Calculated properties

formula, symmetry, case, measured, theory, remark, result
Mn3Al2Si4, I4/mmm, -, -, "r²SCAN+rVV10, with independent particles", -, film's extinction coefficient k at 365 nm 2.08; film's refractive index n at 365 nm 4.45
Pt4Ge3Sb2Te3, R3, -, -, r²SCAN+rVV10, -, shear modulus 74 GPa; Young's modulus 185 GPa
Mn3CoB4, Amm2, -, -, r²SCAN, -, calculated band gap 0.00 eV
wurtzite boron arsenide, -, -, -, r²SCAN, -, formation energy -0.09 eV per atom
Ta2V4O9, R-3c, -, -, r²SCAN+U, -, net magnetic moment 0.00 μB per atom
magnesium indium oxide, Imma, -, -, HSE06, -, calculated least direct gap 2.97 eV
TlBi2, P6/mmm, -, -, PBEsol, -, "resistivity at 300 K of a square wire 8 nm wide, with spin-orbit coupling 46.7 μΩ cm"
Ti2FeNiAs2, I-42d, -, -, HSE06, -, calculated least direct gap 1.65 eV
MoBO3, P6_322, -, -, r²SCAN, -, volume 10.2 Å³ per atom
Ge3Si2As, R-3m, temperature: 300, -, r²SCAN+D4, -, mean lattice thermal conductivity with one isotope of each element at 300 K by the Boltzmann equation in r2SCAN 46.09 W/(m K); share of the heat-carrying phonons' scattering that is by four-phonon collisions at 300 K by the Boltzmann equation in r2SCAN 9.5 %; free path beyond which half of the heat is carried at 300 K by the Boltzmann equation in r2SCAN 232.2 nm
(1 0 5)-oriented Li2AgIn2AlTe6 surface, I-42d, -, -, r²SCAN, -, surface energy 0.36 J/m²
MnVSiO4, Imma, -, -, r²SCAN+U, -, calculated band gap 2.62 eV
Ta3MnFe4Sb4, P-43m, -, -, r²SCAN, -, net magnetic moment 0.00 μB per atom
Ti4Fe3Co, Im-3m, -, -, r²SCAN, -, largest atomic moment 1.23 μB; magnetisation 0.13 T; size of the spin polarisation at Fermi level 58 %
Bi4(O2)F10, P-1, -, -, r²SCAN+rVV10, -, calculated band gap 3.22 eV
half-Heusler ZrPdPb, F-43m, -, -, "r²SCAN, from the elastic constants", -, longitudinal sound speed of a polycrystal 4.33 km/s; shear sound speed of a polycrystal 2.28 km/s; Debye temperature from the elastic constants 270 K
Mg2Be4CN2F2, I4/mmm, -, -, r²SCAN, -, formation energy -1.44 eV per atom
BiMgCdAlTe2, R3m, -, -, HSE06, -, calculated band gap 0.93 eV
Mn2Ti3SnO12, Cmm2, -, -, r²SCANh, -, formation energy -2.60 eV per atom
o-zirconium(IV) nitride, -, -, -, r²SCAN, -, formation energy -1.81 eV per atom
Ba2In4AsP3, P3m1, -, -, HSE06, -, calculated least direct gap 0.62 eV
SrCaSnSiO4I2, P-1, -, -, r²SCAN, -, calculated band gap 3.96 eV
(1 0 1)-oriented InGe2As surface, Pmn2_1, -, -, r²SCAN+rVV10, -, surface energy 0.94 J/m²
(11-21)-oriented Th3Pd5-type Y3Si5 surface, -, -, -, r²SCAN, -, surface energy 1.04 J/m²
HgGa2S2, C2/m, -, -, r²SCAN+rVV10, -, volume 22.9 Å³ per atom
NaW2N3, P63/mmc, -, -, r²SCAN, -, formation energy -0.67 eV per atom
Ge2Te3, C2, no spin, -, r²SCAN+rVV10, -, formation energy -0.03 eV per atom
Dy2O2Se, P-3m1, -, -, r²SCAN, 4f moments left out, net magnetic moment 0.00 μB per atom
zinc(II) oxide, Cmc2_1, temperature: 300, "ZnO (hexagonal, P63mc): thermal conductivity 54 W/(m K) (300 K, mean over crystal axes)", "Boltzmann equation in PET-MAD, on a structure that the potential relaxed and DFT didn't", -, "mean lattice thermal conductivity at 300 K by the Boltzmann equation in a learned potential 14.98 W/(m K); lattice thermal conductivity in its best direction at 300 K by the Boltzmann equation in a learned potential 16.70 W/(m K); lattice thermal conductivity in its worst direction at 300 K by the Boltzmann equation in a learned potential 13.27 W/(m K); ratio of the best direction's lattice thermal conductivity to the worst's at 300 K by the Boltzmann equation in a learned potential 1.26; mean lattice thermal conductivity with one isotope of each element at 300 K by the Boltzmann equation in a learned potential 15.64 W/(m K); mean width of the phonons, as a share of their frequency, at 300 K by the Boltzmann equation in a learned potential 1.72 %"
PbPtS3, Pnma, -, -, r²SCAN+rVV10, -, bulk modulus 50 GPa
TlPbZrTaO6, Aem2, -, -, HSE06, -, calculated least direct gap 3.42 eV; density 9.33 g/cm³
Ti3Mn2NiSb3, Imm2, -, -, r²SCAN, -, net magnetic moment 0.32 μB per atom